First-principles data

Crystal, Space group, Case, Method, Remark, Result
hafnium oxide (HfO2), Pca2_1, complex of Sc substituting for Hf and Ta substituting for Hf, hybrid DFT (HSE06), some electrons of Sc_Hf–Ta_Hf(-6) may be the host's own; Sc_Hf–Ta_Hf(-6) may not be converged; some electrons of Ta_Hf(-5) may be the host's own; Ta_Hf(-5) may not be converged, binding energy (energy released on pairing) for (Sc_Hf–Ta_Hf)⁻⁶ from Sc_Hf⁻¹ + Ta_Hf⁻⁵ -0.68 eV
alpha-quartz silica, P3_221, complex of C substituting for O and F substituting for O, hybrid DFT (HSE06), C_O–F_O(0) has rearranged away from the named sites, binding energy (energy released on pairing) for Fermi level in the middle of the gap 3.01 eV